compound & space group & system & method & remark & result \\
\hline
Cs2MgGeTe4 & I-42m & - & SCAN & doubtful: it includes the strain energy of another functional's geometry & formation energy -0.83 eV atom⁻¹ \\
CdMg$_{2}$Se$_{3}$ & Immm & - & hybrid DFT (HSE06) & - & formation energy -1.12 eV atom⁻¹ \\
ZrVAg & P4/nmm & at 5 GPa & DFT (PBEsol) & - & N(E) within ~0.2 eV of E$_{F}$ 0.770 states/eV per atom \\
Ni$_{2}$In$_{3}$ & P$\bar{3}$m1 & +1.6% [11$\bar{2}$0] uniaxial strain & MACE-MPA-0 (machine-learned potential) & without LO-TO splitting & highest-frequency Γ mode without LO–TO splitting 193 cm-1 \\
D019 WCo3 & P63/mmc & -3% uniaxial strain along [0001], other dimensions held & hybrid DFT (HSE06) & doubtful & strain energy per atom 17.23 meV per atom; uniaxial stress σ (positive in tension) -15.65 GPa \\
MnNi$_{5}$Sn$_{2}$N$_{2}$ & I4/mmm & - & DFT (r2SCAN) & - & D$_{calc}$ 8.624 g cm⁻³; ⟨d$_{NN}$⟩ 2.102 Å; unit-cell parameter a 5.521 Å; lattice constant c 7.754 Å; mean interatomic distance between manganese and its 2 nearest neighbouring atoms 1.962 Å; mean interatomic distance between nickel and its 2 nearest neighbouring atoms 1.945 Å \\
ordered AlP$_{0.6}$As$_{0.4}$ & I$\bar{4}$m2 & - & GFN1-xTB (tight binding) & - & lowest zone-center optical phonon frequency (negative if imaginary) 63.72 cm-1 \\
LaTlS2 & R-3m & - & HSE03 & - & theoretical min. direct gap 3.069 eV \\